Computed values

With N12, we obtain for BiSO3F (P21/m) a theoretical lowest direct bandgap of 3.334 eV.
With r2SCAN+D3(BJ)-ATM, we obtain for Hf₂PtS₅Se (P3m1) (under uniaxial strain of +1% in the [11̄00] direction) a theoretical lowest direct bandgap of 1.610 eV.
With r2SCAN+D3(BJ), we obtain for Ba3MoO6 (C2/m) (+1% biaxial strain in the (010) plane) a theoretical lowest direct bandgap of 2.747 eV.
With DFT-HSE06, we obtain for ScBiO3 (Cc) a theoretical lowest direct bandgap of 4.171 eV.
Calculations on InAlCl6 (C2) (-0.5% biaxial strain in the (001) plane) with BEEF-vdW yield a theoretical lowest direct bandgap of 3.749 eV.
With DFT-HSE06, we obtain for GaBP₂ (P4̄m2) (under uniaxial strain of -0.5% in the [001] direction) a theoretical lowest direct bandgap of 1.487 eV.
With DFT-HSE06, we obtain for PbAg₂SiSTe₃ (Cm) a theoretical lowest direct bandgap of 1.809 eV.
Calculations on MgCd4O5 (I4/m) (+2% biaxial strain in the (100) plane, other dimensions held) with DFT-HSE06 yield a theoretical lowest direct bandgap of 2.398 eV and a mean in-plane stress (negative in compression) of 5.833 GPa.
With QSGW, we obtain for LiSrP (P-6m2) a theoretical lowest direct bandgap of 2.259 eV.
Calculations on Mg₇S₂Se₃Te₂ (R3m) ((0001) biaxial strain, ε = -1%) with vdW-DF3-opt2 yield a theoretical lowest direct bandgap of 1.264 eV.
Calculations on In₃GaAl₂P₆ (P4̄m2) with evGW@r2SCAN yield a theoretical lowest direct bandgap of 2.446 eV.
With DFT (LDA), we obtain for Cs₃VO₄ (Imm2) (using the Tl₃VO₄ cell parameters) a theoretical lowest direct bandgap of 4.107 eV.